Crystal & Case & Method & Remark & Result \\
\hline
amorphous Si3N4 with 4.3 NH2 and 4.3 NH per nm² & reaction N-H* + Zr(NMe2)4 → N-Zr(NMe2)3* + HNMe2 (Zr(NMe2)4 = tetrakis(dimethylamido)zirconium), 1.16 nm² cell & ωB97M-V//r2SCAN+rVV10 & r2SCAN+rVV10 missed its lab check on barriers; crowded by its periodic images; its edge-sharing tetrahedra may be unusually reactive; one patch of a glass that a learned potential made; the slab has a lower form & barrier height measured from the adsorbed state 0.31 eV; saddle-point energy relative to the isolated reactants -1.00 eV \\
clean Si(001)-(2×1) & reaction Si2H6(g) → Si2H5* + H* (dissociative adsorption) at the two atoms of one dimer (bare Ge and bare Ge), 2.36 nm² surface cell & RPBE//r2SCAN+rVV10 & r2SCAN+rVV10 missed its lab check on barriers & ΔE‡ (from the adsorbed state) 0.50 eV; energy of the transition state above the separated reactants 0.65 eV; energy barrier of the reverse step 1.53 eV; E_a,overall (largest energy increase from any state to a later one) 0.65 eV \\
bare amorphous HfO₂ surface & reaction Hf(NMe2)4 → Hf(NMe2)3* + NMe2* (Hf(NMe2)4 = tetrakis(dimethylamido)hafnium), 1.19 nm² supercell & HSE06-D3(BJ)//r2SCAN+rVV10 & r2SCAN+rVV10 missed its lab check on barriers; one patch of a glass that a learned potential made; other bonds change too; the adsorbed molecule has a nearly broken bond & barrier height measured from the adsorbed state 0.40 eV \\
otherwise adsorbate-free Si(001)-2×1 at +1.5% in-plane strain & reaction H* + H* → H2(g) (recombinative desorption) at the two atoms of one dimer (Si-H and Si-H), 2.44 nm² surface cell & r2SCAN+rVV10 & this method missed its lab check on barriers & forward reaction barrier, E_a,fwd 2.48 eV; reverse barrier from the adsorbed products 0.40 eV \\
α-cristobalite SiO2(101) with 4.9 single silanols per nm² & reaction O-AlMe2* + O → O-AlMe(CH2)* + OH (hydrogen abstraction by a radical; following O-H* + AlMe3 → O-AlMe2* + CH4; the grafted Al is bonded to one O and one OH of the surface), 1.63 nm² cell & RPBE//r2SCAN+rVV10 & not checked against measurements & ΔE‡ (from the adsorbed state) 0.03 eV; energy of the transition state above the separated reactants -0.38 eV \\
clean Ru(0001) & reaction Ru(EtCp)(NC4H4) → C11H12NRu* + H* (by C-H scission; Ru(EtCp)(NC4H4) = (ethylcyclopentadienyl)(pyrrolyl)ruthenium), 1.01 nm² supercell & r2SCAN+rVV10 & this method missed its lab check on barriers; crowded by its periodic images; the adsorbed molecule has a nearly broken bond & barrier height measured from the adsorbed state 0.90 eV \\
bare TiN(100) surface & reaction MoCl5 → MoCl4* + Cl* at a full inhibitor layer of butylphosphonic acid (bound by BuPO3H2 → PC4H10O3* + ½ H2; 5.6 per nm²), less one molecule per cell,, 1.78 nm² supercell & r2SCAN+rVV10 & not checked against measurements; an unconfirmed saddle; the adsorbed precursor is ionized, so this holds only at about one per cell & barrier height measured from the adsorbed state 0.73 eV \\
amorphous Al₂O₃ surface with 7.2 OH nm⁻² & etch step *Al + *OH + HF(g) + NH3(g) → *Al-F + H2O(g) + NH3(g) (HF turning OH into H2O, with NH3 as the proton's relay), 1.11 nm² surface cell & ωB97M-V//r2SCAN+rVV10 & not checked against measurements; a barrierless path may exist; one patch of a glass that a learned potential made; the surface is metastable, as it has a lower form & barrier height measured from the adsorbed state 0.32 eV; ΔE_TS (relative to the separated reactants) -1.21 eV; reverse barrier from the adsorbed products 0.49 eV; overall energy barrier, desorption included (largest energy rise from any state to any later state) 1.07 eV \\
Cl-covered Ge(111) & reaction GeH4(g) + Cl* → H* + GeH3Cl(g) (exchange with a surface group; the two bonds swap partners) at a surface Ge atom, 1.25 nm² cell & HSE06-D3(BJ)//r2SCAN+rVV10 with a ωB97M-V cluster correction & not checked against measurements & ΔE‡ (from the adsorbed state) 2.02 eV; energy of the transition state above the separated reactants 1.85 eV; reverse barrier from the adsorbed products 2.15 eV; overall activation energy, largest rise from any state to a later one, with desorption included 2.02 eV \\
amorphous WO₃ slab with a surface OH density of 4.1 per nm², modeling the native oxide on tungsten & reaction O-H* + HfCpCl3 → O-Hf(C5H5)Cl2* + HCl (HfCpCl3 = trichloro(cyclopentadienyl)hafnium), 1.46 nm² supercell & r2SCAN+rVV10 & this method missed its lab check on barriers; a lower path may exist; one patch of a glass that a learned potential made & barrier height measured from the adsorbed state 0.61 eV; saddle-point energy relative to the isolated reactants -0.61 eV \\